DFT results

When hafnium at the niobium position (Hf_Nb) in Ta₂NbC₂Si (I4mm, tetragonal) (site fraction 1/5) is calculated with PBE, the energy of substitution is -0.1 eV.

We ran PBEsol on a baddeleyite-type titania(010) slab (P2₁/c, monoclinic) (film thickness 7.3 Å) and found that its valence band maximum below the vacuum level is 5.7 eV. When TiO2 (anatase, I41/amd) is measured, the ionisation energy is 7.3 eV (valence band maximum relative to vacuum).

We ran PBEsol+D3 on GaBAl10N12 (P1) (remark: doubtful: it includes the strain energy of another functional's geometry) and found that its formation energy per atom is -1.5 eV/atom.

We ran LDA on a (110) film of HgTe (about 7 Å thick, with Se for the outermost Te) and found that its calculated minimum direct band gap is 0.725 eV.

When the (0001) surface of β-Ge3N4 (P63/m) (4.7 Å film) is calculated with PBE0@PBE, the electron affinity (EA) is 5.2 eV.

When the indium aluminum gallium oxide In₂AlGaO₆ (R3, rhombohedral) is calculated with LDA, the transverse sound velocity vt of the polycrystalline aggregate is 3.656 km s⁻¹ and the θD from elastic constants is 554.4 K.

We ran revPBE on a neutral magnesium-on-germanium antisite defect (Mg_Ge) in Mg₂GeSiO₆ (R3, rhombohedral) (40-atom cell, chemical potentials of the pure elements) (remark: doubtful: it includes the strain energy of another functional's geometry) and found that its ΔEf is 2.1 eV.

When zinc-blende gallium antimonide (F4̄3m, cubic) is calculated with PBE, the calculated band gap is 0.0 eV. Experimentally, it has a band gap of 0.72 eV (sphalerite).